DFT results

- Heusler TiCo2Al (Fm-3m), Cu substituting for Ti, 25% Cu: r²SCAN (remark: doubtful) M_tot per cell 5.009 Bohr magnetons
- 2H-indium arsenide, Si_{As}, doped with 12.5% silicon: r²SCAN calculated ε(lowest unoccupied) − ε(highest occupied) 0.000 eV
- Y2Pt3CuGa4 (C222), Sc_{Y}, 1 of 6 replaced: r²SCAN energy of substitution 0.8 eV
- C14 CeOs2(10-10) surface (P6_3/mmc), d_slab = 13.8 Å: r²SCAN calculated energy gap 0.0 eV; vs measured: bulk CeOs2 (C14 (MgZn2 type), P63/mmc): band gap 0 eV (a metal, no gap)
- MgPb2Sn2S5 (R3m), Se_{S} (site 3 of 5), 1 of 15 replaced: r²SCAN energy of substitution 0.1 eV
- gallium niobate(110) surface (I4_1md), d_slab = 7.0 Å: r2SCAN+rVV10 VBM depth below vacuum 8.1 eV
- Sr2Zn2As3 (C2/m), Hg_{Zn} (site 1 of 2), 1 of 12 replaced: SG4 (remark: doubtful: it includes the strain energy of another functional's geometry) energy of substitution 0.5 eV
- HfZr2TaSe8 (C2/m), neutral V_{Se} (site 1 of 4), 24 atoms/cell: rVV10 N(E) within ~0.4 eV of EF 0.387 states/eV per atom
- MgCuAgZn6 (Cm): PET-OMat-S (machine-learned potential) (remark: doubtful: the cell and its end members may not have kept one structure) ΔH_mix relative to MgCu2Zn6 (C2/m) and MgAg2Zn6 (C2/m) 5.698 meV atom⁻¹
- W6IrCo (Pm-3), Au_{Ir}, 1 of 4 replaced: r²SCAN N(E) within ~0.4 eV of EF 0.831 states/eV per atom, degree of spin polarisation around EF -9.38 %, M_tot per cell 9.85 Bohr magnetons, largest atomic spin magnetic moment 1.694 Bohr magnetons
- Ru2CoAl2 (I4/mmm), (001) surface, 7.0 Å film: HSE magnetic moment per atom 0.6 Bohr magnetons per atom
- Y2S2Se (Immm): GGA-PBEsol volume per atom 27 Å³/atom
- PtAl4Si (P4/mmm), neutral Si vacancy, 24-atom cell, from the pure elements: GGA-PBEsol energy of formation 0.9 eV
- Hf4C2SbAs (P-6m2), Zr_{Hf} (site 1 of 2), 1 of 16 replaced: r2SCAN+SOC energy of substitution -0.1 eV
- Pb4SnS5(110) surface (I4/m), d_slab = 19.7 Å: HISS conduction band minimum below the vacuum level 3.4 eV
- K2CdSbH (P2_1/m): HSE calculated energy gap 1.5 eV
- YZn12 (C2/m): r2SCAN+SOC N(E) within ~0.4 eV of EF 0.202 states/eV per atom
- Hf4Pt2NiPdGe4 (Cm): PET-OMat-S (machine-learned potential) formation energy -0.8 eV/atom
- LiAl3In2S4Se4 (P-4): GGA-PBEsol formation energy -0.8 eV/atom
- Ti5Te4 (I4/m), neutral V_{Ti} (12-fold site), 27 atoms/cell: r²SCAN N(E) within ~0.4 eV of EF 0.838 states/eV per atom
- RbAgC2 (P4/mmm): r²SCAN volume per atom 27 Å³/atom
- Pd2GaS3 (Cm): HSE (remark: doubtful: it includes the strain energy of another functional's geometry) formation energy -0.5 eV/atom
- Pd2AuAl (P4/mmm), Cd_{Pd}, 1 of 16 replaced: r²SCAN N(E) within ~0.4 eV of EF 0.305 states/eV per atom
- PdAu2Sn2(001) surface (C2/c), d_slab = 13.1 Å: rev-vdW-DF2 work function 4.8 eV
- Si7C (I-42m): r²SCAN unit-cell edge length a 5.177 angstrom, c-axis length 10.25 angstrom
- PbSn4Te5 (I4/m): GGA-PBEsol volume per atom 32 Å³/atom
- LaHfP2 (R-3m), neutral B interstitial, 28-atom cell, from the pure elements: r²SCAN energy of formation 2.0 eV
- TiSn3S3Se5 (Pm): rVV10 B0 35 GPa
- Al (R-3m), (10-10) surface, 10.7 Å film: HISS work function 4.2 eV; vs measured: Al (phase not stated): work function 4.2 eV (mean of literature values)
- Mg5AgIn4 (P4/mmm), neutral V_{In} (site 2 of 2), 40 atoms/cell: r²SCAN mean radial displacement of the defect's first coordination shell (positive outward) -0.101 angstrom, maximum host-atom displacement Δr_max 0.236 angstrom
- La5FeAg2(010) surface (Pbam), d_slab = 12.2 Å: PBEsol+DMFT maximum dynamically screened moment of a d shell in the paramagnetic state 0.127 Bohr magnetons, largest unscreened (instantaneous) d-shell local moment 1.708 Bohr magnetons, quasiparticle mass enhancement 1.031
- WIrRh(010) surface (P2_1/m), d_slab = 4.3 Å: r²SCAN work function 5.0 eV